Computed values

* Zr2NbN3 [P-3m1]: DFT (LDA) electronic density of states near the Fermi level (within about 0.2 eV) 0.366 states/eV per atom
* K5AuCO [R3m]: DFT-PBE electronic density of states near the Fermi level (within about 0.2 eV) 0.835 states/eV per atom